First-principles data

Ta [Im-3m], migration of a substitutional In impurity atom into a neighboring V_Ta, 2.86 Å hop along (0.5, 0.5, 0.5) in fractional coordinates
functional: r²SCAN
remark: not checked against measurements
activation barrier for the jump: 0.82 eV

clean Ir(111), C atom (bonded to 3 H and C; C-C 1.52 Å; 3.0 Å above the adsorbate-free surface's top heavy atom) of intact adsorbed AlEt3, areal coverage of 0.98 per square nanometer
functional: RPBE ΔSCF on r²SCAN+rVV10 geometries
remark: not checked against measurements; partly dissociated, with a bond stretched by over 18%
core-level C 1s binding-energy shift (relative to C bonded to 3 H and C in gaseous AlEt3, after adding the adsorbate-free surface's work function): -0.86 eV

decomposition of surface-bound BH2I to surface-bound BHI and hydrogen adatom on Mo(111)
functional: RPBE//rev-vdW-DF2
remark: the path may rise further; only an estimate, as no saddle converged; a reactant or product has no intact minimum; further bonds break past the saddle
transition-state energy relative to the gas-phase reactant: -0.12 eV

ZrSiO4 [I41/amd], Zr vacancy, charge +1, spin 1/2, about C1 symmetry, nucleus: Si with 4 O at 1.60 to 1.70 Å, 1.7 Å from the atom with the most spin
functional: PBEsol on HSE06 geometries
remark: the state is in doubt
Voronoi spin population of the atom: -0.005 electrons

MeNH2 adsorbed on α-cristobalite SiO2(101) with 2.4 OSiMe3 and 2.4 OH per nm², intact molecule, surface coverage 0.61 nm^-2
functional: r²SCAN+rVV10
remark: distant slab atoms move, so it may depend on the cell's size; one of several forms of this termination
deformation energy of the surface: 0.31 eV
ΔE_def of the adsorbate: 0.01 eV
interaction energy of the strained adsorbate and surface in the distortion/interaction analysis: -1.14 eV
ΔE_c,nl on adsorption (nonlocal dispersion term): -0.22 eV

reaction Ni(EtCp)2* → Ni(cyclo[C(CHCH3)CHCHCHCH])(EtCp)* + H* on Ni/Si-terminated NiSi(111)
functional: RPBE//rev-vdW-DF2
remark: this method puts whole depositions too far uphill
reaction energy with each species adsorbed separately: -0.31 eV

an extra Zn atom in amorphous Al2O3, charge +2, Fermi level at mid-gap, mean over cells' lowest sites
functional: HSE06 on r²SCAN geometries
remark: not checked against measurements; a learned potential made the glass
dissolution energy with respect to a free Zn atom: -1.08 eV

OH-terminated amorphous Al2O3 (7.2 OH nm⁻²), reaction Mo(CO)6 → Mo(CO)5* + CO at a full inhibitor layer of hexanethiol (bound by HexSH + OH* → C6H13S* + H2O; 4.5 per nm²), less one molecule per cell,, 10 Pa gas pressure, 1.11 nm² cell
functional: transition-state theory on rev-vdW-DF2//r²SCAN+rVV10
remark: not checked against measurements; from a constrained structure, not a true saddle; one patch of a glass that a learned potential made; the slab has a lower form; with estimated vibrations
log10 k_fwd (k_fwd in s⁻¹, adsorbed reactant) at 250 °C: -15.0

F_Ta in TaSi2(10-12) (Si-terminated, site depth 0.8 Å), F moves off-site on relaxation
functional: rev-vdW-DF2
remark: metastable, as the impurity lies lower away from the site
F height above the topmost atoms of the clean surface: -0.30 Å
F off-centering distance: 1.66 Å
minimum F–Si interatomic distance: 1.68 Å
F Bader charge: -0.88 e
max. host atom displacement: 1.02 Å

amorphous InGaZnO4 with a low mass density of 4.75 g cm⁻³, O atom (neighbours In at 2.09 Å (which has 4 O), In at 2.13 Å (4 O), Zn at 2.15 Å (4 O), Zn at 2.16 Å (4 O); 2.55 Å from the defect) at an O vacancy (charge +1; the missing O was bonded to 2 In and 1 Ga; nearest metals Ga at 1.7 Å, In at 2.0 Å, In at 2.3 Å, Ga at 3.3 Å and Zn at 3.8 Å)
functional: LAK on r²SCAN geometries
remark: a learned potential made the glass; this form is never the stable one in HSE06
integrated s spin density within the atom's PAW sphere: 0.005 electrons
p-projected spin density integrated over the atomic PAW sphere: 0.061 electrons

amorphous oxide of In and Ga in the atomic ratio 1:1, O atom (neighbours Ga at 1.82 Å (which has 4 O), In at 2.10 Å (3 O), In at 2.13 Å (5 O); 2.24 Å from the defect) at an O vacancy holding one H (charge -1; as H on metal; the missing O was bonded to 2 In and 1 Ga; nearest metals Ga at 1.7 Å, In at 2.3 Å, In at 2.4 Å, Ga at 3.1 Å and In at 3.2 Å)
functional: r²SCAN ΔSCF
remark: not checked against measurements; a learned potential made the glass; metals trap two of the electrons, and in HSE06 such forms are almost never as stable as charge +1; without the cell's charged background, about 0.2 eV higher per unit of positive charge
O 1s core-level shift (CLS) from the mean O binding energy in the pristine film: -0.61 eV

the gas-phase dissociative electron attachment e⁻ + nBuSH → CH3CH2CH2CH2S + H⁻, parent molecule: 1-butanethiol
functional: B2GP-PLYP-D3(BJ)//ωB97X-D3(BJ)
remark: not checked against measurements
0 K thermochemical limit for the reaction: 3.05 eV

the aqueous cleavage of the Si-N bond of Si(NH2)3-N(SiH3)2 (a cluster model of silicon nitride) by water (helped by H2PO4⁻), 3 further explicit waters, etchant at 1 mol/L, associative path
functional: ωB97M-V/C-PCM//B3LYP-D4
remark: this method missed its lab check; probably overstates the barrier, as another protonated group would leave first; a lower path may exist; ωB97M-V's Si-N barriers are far below those from measured etch rates
largest free energy barrier at 25 °C measured from the reactants or any preceding on- or off-pathway minimum: 128.2 kJ mol⁻¹
log10 of the Eyring rate constant per bond (s⁻¹) at 25 °C and 1 M etchant: -9.7

H-covered 4H-SiC(000-1), reaction SiH2(g) + H* → SiH3* (insertion in a surface bond) at a surface C atom, 0.98 nm² cell
functional: transition-state theory on rev-vdW-DF2//r²SCAN+rVV10
remark: not checked against measurements
log10 k (s⁻¹) for barrier crossing from the adsorbed state, 1100 °C: 10.2
log10 k (s⁻¹) for barrier crossing from the adsorbed state, 1350 °C: 10.5

wurtzite ZnO with La on 8.33% of the cation sites and compensating vacancies on 4.17% of the cation sites, stress-free, one quasi-random Zn42La4O48 cell, single domain
functional: GGA-PBEsol
remark: not checked against measurements
C11: 171 GPa
C12: 102 GPa
C13: 92 GPa
C33: 194 GPa
C44: 30 GPa

the reaction CHOH* → COH* + H* on Ni(111)
functional: RPBE//rev-vdW-DF2
activation energy (E_a) relative to the adsorbed reactant state: 0.12 eV

Si, In–Zn defect pair (In_Si–Zn_Si), charge 0, spin 1/2, about Cs symmetry, nucleus: Si with 4 Si at 2.35 to 2.36 Å, 3.79 Å from the atom with the most spin, mean of 2 alike
functional: DD-PBE0 on HSE06 geometries
remark: the cell is far too small for this state; the isotropic part lacks core polarization
²⁹Si isotropic hyperfine coupling constant: -3.61 MHz
²⁹Si anisotropic hyperfine parameter b (with A∥ = a + 2b): -2.87 MHz

Cl substituting for Cu at the (101)[010] symmetric tilt grain boundary in θ-CuAl2, one solute atom per 0.92 nm²
functional: GGA-PBEsol
remark: not checked against measurements; a lower structure of the clean boundary exists; the solute relaxes over 1 Å off that site
E_seg at the most stable segregation site, relative to a substitutional site in bulk CuAl2 (negative if bound): -1.01 eV

LaRh2P2 [P4/nmm], r2SCAN structure
functional: r²SCAN + spin-orbit coupling + Boltzmann transport with a constant relaxation time
remark: the same calculation in r2SCAN missed its lab check on Hall coefficients for a constant mean free path; so anisotropic that a polycrystal's value can lie far from the mean
low-field Hall coefficient R_0 for H ∥ a at T = 295 K: 4.95 ×10⁻¹⁰ m³/C
ordinary weak-field Hall coefficient at 295 K with the field along the c axis (negative for electron-like carriers): 3.89 ×10⁻¹⁰ m³/C
ordinary Hall effect (OHE) coefficient averaged over orientations at 295 K (weak field, negative for electrons): 4.60 ×10⁻¹⁰ m³/C

reaction SiOC(CH3)(CHC(CH3)(O))* → acac* + Si* on Ru/Si-terminated CsCl-type RuSi(110), acac: acetylacetonate
functional: RPBE//rev-vdW-DF2
activation energy (E_a) relative to the adsorbed reactant state: 1.38 eV

monoclinic ZrO2 [P21/c], Zr self-interstitial, charge +1, spin 1/2, about C1 symmetry, nucleus: O with 4 Zr at 2.13 to 2.28 Å, 3.41 Å from the atom with the most spin
functional: r²SCAN on HSE06 geometries
remark: in a test radical the isotropic part was over 25% off the all-electron value
Fermi contact hyperfine coupling a_iso of ¹⁷O: -10.9 MHz
anisotropic ¹⁷O hyperfine coupling constant b (A∥ = a + 2b): -2.85 MHz

a-Si3N4 slab terminated by NH2 (4.3 nm⁻²) and NH (4.3 nm⁻²), reaction N-H* + SiHCl3 → N-SiHCl2* + HCl, 10 Pa gas pressure, 1.16 nm² cell
functional: transition-state theory on optB88-vdW//r²SCAN+rVV10
remark: r2SCAN+rVV10 missed its lab check on sticking probabilities; includes a surface proton's move; its edge-sharing tetrahedra may be unusually reactive; one patch of a glass that a learned potential made; the adsorbed by-product has given its proton to another atom; the slab has a lower form
log₁₀ of the net reaction rate per surface site (s⁻¹) at 150 °C, side reactions ignored: 3.7
log₁₀ of the net reaction rate per surface site (s⁻¹) at 250 °C, side reactions ignored: 2.8
log₁₀ of the net reaction rate per surface site (s⁻¹) at 350 °C, side reactions ignored: 2.2
log₁₀ of the net reaction rate per surface site (s⁻¹) at 450 °C, side reactions ignored: 1.8

free-standing (001) slab of polar orthorhombic (Pca21) Hf0.5Zr0.5O2 with 6 cation layers, polar axis c, Hf and Zr in alternate planes, 1×2 cell, with 2 × (OH⁻ added on the positive face and H⁺ added on the negative face), doped with 2 Y for Hf and 1 O vacancy per 53 Å² cell, dopants in the outermost cation layer at the polarization's negative face
functional: LDA on r²SCAN+rVV10 geometries
remark: not checked against measurements; sensitive to the arrangement of H
vacuum-level step change ΔΔE_vac (doped minus undoped, positive minus negative side of the polarisation): -0.78 eV

vitreous MgSiO3, reaction Mg-O + H2O → Mg-OH + H-O of one molecule with one Mg-O bond, at one 3.04 Å bond picked as typical, with the attacked Mg bonded to 5 O, and the leaving O to 2 Si at angles of 77° and 149° to the bond
functional: PBE0-D3(BJ) on r²SCAN+rVV10 geometries
remark: barely checked against measurements; a learned potential made the glass; other bonds change too; probably about 0.2 eV too low, to judge by coupled cluster on molecules; the search is unsure in glasses with a metal; the attacked bond doesn't fully break; counted from a lower form of the glass
energy of the transition state with respect to the separated reactants (free molecule and glass): 1.06 eV

reaction Hhfac* → hfac* + H* on Rh(211), Hhfac: hexafluoroacetylacetone (enol), hfac: hexafluoroacetylacetonate
functional: RPBE//rev-vdW-DF2
activation energy (E_a) relative to the adsorbed reactant state: 1.03 eV
transition-state energy relative to the gas-phase reactant: 0.61 eV

wurtzite GaN alloyed with Zn and Ti at 12.5% and 12.5% of the cation sites, respectively, zero stress, single Ga36Zn6Ti6N48 SQS, monodomain state
functional: HSE
remark: not checked against measurements
C11: 328 GPa
C12: 136 GPa
C13: 107 GPa
C33: 330 GPa
C44: 87 GPa

AlN(0001), with NH2 on three in four of the top Al atoms and NH3 on the rest, reaction N-H* + HfCp2Cl2 → N-Hf(C5H5)2Cl* + HCl (HfCp2Cl2 = dichlorobis(cyclopentadienyl)hafnium), 1.00 nm² cell, gas at 10 Pa
functional: transition-state theory on ωB97M-V//r²SCAN+rVV10
remark: r2SCAN+rVV10 missed its lab check on sticking probabilities; a higher saddle may lie on the way; an upper limit; the polar slab has an unscreened field
Arrhenius activation energy of the reaction from the adsorbed state at 250 °C: 1.93 eV
log10 k_fwd (k_fwd in s⁻¹, adsorbed reactant) at 250 °C: -6.2
lg of the reactive collision probability at the surface at 250 °C: -16.4

gaseous CoH2Cl, name: chlorodihydridocobalt
functional: PBE0-D3(BJ)//ωB97X-D3(BJ)
remark: not checked against measurements
vertical detachment energy of the anion: 3.35 eV

gaseous HCOCl, name: formyl chloride
functional: r²SCAN-D4//ωB97X-D3(BJ)
remark: not checked against measurements
EA_ad (anion is a loosely bound fragment complex): 0.66 eV
negative-ion vertical detachment energy (ion made up of loosely held fragments): 3.03 eV

substitutional N at the O site in a-InGaZnO with In:Ga:Zn = 2:1:2, charge -1, as a nitride ion, with N bonded to Zn at 1.96 Å, Zn at 1.97 Å, In at 2.10 Å, In at 2.12 Å
functional: r²SCAN
remark: a learned potential made the glass
highest harmonic wavenumber of the defect with the host atoms frozen: 681 cm⁻¹
q_Bader of that N: -1.51 e

tetragonal (P42/nmc) HfO2:Mg with Mg at a cation-site fraction of 6.25% and compensating V_O at an O-site fraction of 3.12%, zero pressure, one Hf30Mg2O62 SQS
functional: LDA
remark: not checked against measurements; the tetragonal cell is distorted, and is tetragonal only on average
average ion-clamped dielectric constant ε_∞: 5.02

gaseous SiH3(NsBu2), name: (di-sec-butylamino)silane (DSBAS)
functional: B2GP-PLYP-D3(BJ)//ωB97X-D3(BJ)
remark: not checked against measurements
first vertical ionization energy: 7.94 eV
IE_ad: 7.55 eV